DFT results

[HSE06 hybrid DFT] Zr5CrN6 (C2/m) (remark: not the ground state): formation energy from the elements = -1.6 eV per atom
[MACE-MPA-0 (machine-learned potential)] La2In2Ge (Cmcm, no. 63): formation energy from the elements = -0.6 eV per atom